compound  symmetry  case  theory  remark  result
Ca4SnGeTe6  #12  -  DFT-HSE06  -  unit cell dimension a 7.732 Å; unit-cell edge length b 13.46 Å; c 7.728 Å; mass per unit volume 4.885 g cm⁻³; mean nearest-neighbour (NN) spacing 3.108 Å; conventional unit cell angle β 109.2 degrees
LaLuAg2O6  #155  -  SevenNet-l3i5 (machine-learned potential)  without LO-TO splitting  highest Γ-point phonon frequency 512 cm^-1
PdNi2In  #123  +1% biaxial strain in the (001) plane  DFT-r2SCAN  -  strain along the (001) plane normal -1.432 %
Ca2V3O8  #12  +1.5% biaxial strain in the (001) plane  DFT-r2SCAN  -  net magnetization 0.23 μ_B/atom